DFT results

When a Zn atom (bonded to 3 O; to 4 O without the defect; 2.13 Å from the defect) at an O vacancy with one H 4.1 Å away (charge -1; as H on metal; the missing O was bonded to 1 In and 3 Zn; the metals nearest to the vacant site are In at 1.4 Å, Zn at 1.8 Å, Zn at 2.1 Å, Zn at 2.7 Å and Zn at 3.3 Å) in amorphous indium zinc oxide with an atomic In:Zn ratio of 1:3 is calculated with DFT (r2SCAN) (remark: not checked against measurements; a learned potential made the glass; it may ionize in a larger cell; metals trap two of the electrons, and in HSE06 such forms are almost never as stable as charge +1; without the cell's charged background, about 0.2 eV higher per unit of positive charge; with the core hole its sign may differ), the initial-state Zn 1s core-level shift (CLS) from the mean Zn binding energy in the defect-free film is 0.42 eV and the Zn 1s binding energy shift in the initial-state approximation, relative to the same atom without the defect is 0.81 eV.

We ran DD-r2SCAN on a pair made of substitutional Sb on the Si site and the Si vacancy (Sb_Si–V_Si) in zinc-blende Si₀.₅Ge₀.₅ (ordered alloy, total magnetic moment 1 μB for q = 0 and 2 μB for q = -1) (remark: the same atoms are lower as another defect; the spin is unsure; such values missed their lab check) and found that its reorganisation energy λ for q = 0, starting at the q = -1 equilibrium geometry is 0.09 eV, its Huang–Rhys S of the final charge state 0 after a vertical transition at the geometry of charge state -1 is 7.9, its effective mode energy in charge state 0, one-dimensional 0/-1 configuration coordinate is 12 meV, its reorganisation energy λ for q = -1, starting at the q = 0 equilibrium geometry is 0.10 eV, its Huang–Rhys S of the final charge state -1 after a vertical transition at the geometry of charge state 0 is 8.7 and its effective mode energy in charge state -1, one-dimensional 0/-1 configuration coordinate is 12 meV.

When the band of the up-and-down vibration of H bonded to three Ir (mixed with the in-plane vibration of H bonded to three Ir; one mode per cell) at the reacting site before the step SiH3* → SiH2* + H* (earlier: SiH4 dissociates at its bond to H) on bare Ir(111) (1.0 nm² cell) is calculated with rev-vdW-DF2 (remark: such values missed their lab check in r2SCAN+rVV10; one H had left the Si atom beforehand, which the equation doesn't show), the ω_harm is 1294 cm-1.

We ran ωB97X-D3(BJ) on the reactant complex of the gas-phase protolysis HfF4 + H2O2 → Hf(OOH)F3 + HF (singlet) and found that its molar entropy at 298 K and 1 bar referenced to the isolated reactants is -139.8 J/(mol K) and its total Hirshfeld charge of the reactant 1 fragment is -0.17 e.